Calculations on the gas-phase ligand-exchange reaction TaH₃F₂ + BH₃ → TaH₄F + BH₂F with r²SCAN-D4//ωB97X-D3(BJ) (remark: not checked against measurements) yield an enthalpy change from reactants to products at 298 K of 90.4 kJ mol⁻¹. With PBE0-D3(BJ)//ωB97X-D3(BJ), we obtain for the abstraction reaction RhH(PF₃)₄ + H → Rh(PF₃)₄ + H₂ in the gas phase (remark: the same calculation in ωB97M-V missed its lab check on transition metals' reaction enthalpies) an enthalpy change from reactants to products at 298 K of -106.4 kJ mol⁻¹. Calculations on the gas-phase abstraction Rh(EtCp)(CO)2 + Cl → Rh(cyclo[C(CH2CH2)CHCHCHCH])(CO)2 + HCl with ωB97M-V//ωB97X-D3(BJ) (remark: this method missed its lab check on transition metals' reaction enthalpies) yield an enthalpy change from reactants to products at 298 K of -8.0 kJ mol⁻¹, a Gibbs free energy of reaction at 100 °C and 1 bar of -19.9 kJ mol⁻¹, a Gibbs free energy of reaction at 200 °C and 1 bar of -23.5 kJ mol⁻¹, a Gibbs free energy of reaction at 300 °C and 1 bar of -27.2 kJ mol⁻¹ and a Gibbs free energy of reaction at 400 °C and 1 bar of -31.0 kJ mol⁻¹. With r²SCAN-D4//ωB97X-D3(BJ), we obtain for the gas-phase ligand exchange W(CH3)Cl4 + Al(CH3)3 → W(CH3)2Cl3 + Al(CH3)2Cl (remark: not checked against measurements; strong spin-orbit coupling is left out) an enthalpy change from reactants to products at 298 K of -66.2 kJ mol⁻¹.